DFT results

compound & system & functional & remark & energy relative to AbbA BaB stacking [meV per unit cell] & interlayer spacing between the facing atomic planes [Å] \\
\hline
antiparallel bilayer of H-WTe2 on GaS midway between AbbA BaB and AbbA CbC stacking & site order bottom to top, uppercase = anion, coherently strained layers & optB86b-vdW & not checked against measurements; sensitive to the choice of valence shells & 20.86 & 3.444 \\